At the r²SCAN level, a neutral Si vacancy in Sc2SiS [Cmcm] (Si-rich) shows an unrelaxed formation energy E_f of 2.61 eV and a change in total magnetic moment of 0.0 Bohr magnetons. According to r²SCAN, a (100)-oriented surface of half-Heusler TiIrSb (terminated by Ir over TiSb, from the bulk band edges) has an electron affinity χ of 3.81 eV. At the r2SCAN with HSE06 band edges level, the C_O defect in tetragonal Cu2MgO4 [I4_1/a, #88] (in equilibrium with the phases into which the crystal would decompose) (remark: further charges may be stable) shows a formation energy E_f of the defect with charge +3 for a Fermi level at the top of the valence band of 4.22 eV, a formation energy E_f of the defect with charge +2 for a Fermi level at the top of the valence band of 5.41 eV and a formation energy E_f of the defect with charge +1 for a Fermi level at the top of the valence band of 6.53 eV. According to r²SCAN, a (103)-oriented surface of tetragonal LiYbO2 [I4_1/amd, #141] (terminated by Li over O and O) has a half the trace of the surface stress tensor (tensile positive) of 0.4 N/m.